DFT results

DFT-LDA gives CaMgNH in I4₁md (-0.75% isotropic strain within the (100) plane) an E_strain of 0.746 meV atom⁻¹ and a direction-averaged in-plane stress σip (positive for tension) of -1.262 GPa.
PET-OMAD-S+D3(BJ) (machine-learned potential) predicts that W₂S₃Se in P3m1 (-1% isotropic strain within the (0001) plane) has an E_strain of 3.356 meV atom⁻¹ and a direction-averaged in-plane stress σip (positive for tension) of -3.197 GPa.
GGA-PBE predicts that Al₂AsP in P4̄m2 ([001] axis strained uniaxially by +3%) has an E_strain of 4.981 meV atom⁻¹ and a σ (uniaxial, tension positive) of 2.476 GPa.
PET-MAD-S 1.6 (machine-learned potential) predicts that Cr₃TaCN₃ in P3m1 (uniaxial [0001] strain of +1.6%, laterally clamped) has an E_strain of 4.702 meV atom⁻¹ and a σ (uniaxial, tension positive) of 10.27 GPa.
BKS (force field) predicts that α-cristobalite SiO₂ (+1.2% isotropic strain within the (001) plane) has an E_strain of 0.894 meV atom⁻¹ and a direction-averaged in-plane stress σip (positive for tension) of 0.927 GPa.
DFT-LDA gives CdHgTe2 in P3m1 (+2% biaxial strain in the (0001) plane, other dimensions held) an E_strain of 8.374 meV atom⁻¹ and a direction-averaged in-plane stress σip (positive for tension) of 1.895 GPa.
Stillinger-Weber (force field) predicts that a sheet of WSeTe (in-plane uniaxial ε = -1%, ⊥ shortest lattice translation) has an E_strain of 1.087 meV atom⁻¹ and a σ2D (uniaxial, tensile positive) of -1.036 N/m.
GGA-PBE gives a sheet of WMo2Re2S10 (+3.6% biaxial strain in its plane) an E_strain of 34.06 meV atom⁻¹ and an average in-plane stress σ2D (+ tensile, − compressive) of 4.845 N/m.
PET-OMat-S (machine-learned potential) gives TaW₂O₈ in Amm2 ([010] axis strained uniaxially by +1.6%) an E_strain of 3.380 meV atom⁻¹ and a σ (uniaxial, tension positive) of 5.398 GPa.
GGA-PBEsol predicts that Mg₂AsI in R3m ([112̄0] axis strained uniaxially by -1.5%) has an E_strain of 0.825 meV atom⁻¹ and a σ (uniaxial, tension positive) of -0.558 GPa.
PET-OMAD-S (machine-learned potential) gives In₂Ga₅As₇ in R3m (biaxially strained by +2% in the (0001) plane, cell otherwise fixed) an E_strain of 8.091 meV atom⁻¹ and a direction-averaged in-plane stress σip (positive for tension) of 2.587 GPa.
PET-MAD-S 1.6+D3(BJ) (machine-learned potential) gives Al₅BN₆ in R3 ([0001] axis strained uniaxially by +1.2%) an E_strain of 1.410 meV atom⁻¹ and a σ (uniaxial, tension positive) of 4.017 GPa.